{"formula": "strontium dithionate (SrS₂O₆)", "sg": "R3, No. 146", "xc": "r²SCAN and r²SCAN+rVV10", "static dielectric constant κ": 3.7}
{"formula": "Ca₂Sn₃O₈", "sg": "C2/m, No. 12", "case": "temp. 600 K", "xc": "r2SCAN", "cubic anharmonic force as a percentage of the harmonic force at classical thermal displacements": 21, "% of heat-carrying phonon scattering from 4ph processes": 6, "percent of lattice heat conduction due to interband phonon tunneling": 9}